Compound	Space group	Case	Theory	Reflectance at 589 nm [%]	Refractive index at 589 nm	Extinction coefficient at 589 nm	Refractive index at 193 nm	Extinction coefficient at 193 nm
Ag2ZnSnSTe3	Cm	+2% biaxial strain in the (001) plane	LDA	28.69	3.091	0.776	1.454	2.085
cubic perovskite PbMoO3	Pm-3m	-	PBEsol	59.92	0.935	2.364	2.693	1.733
Pt2NiAl3	Fmmm, no. 69	-	r2SCAN	63.38	2.667	3.960	1.227	1.914
Sn2BiSbTe5	P1	P1 order with 67% unlike pairs	r2SCAN	61.41	3.775	4.040	1.393	1.301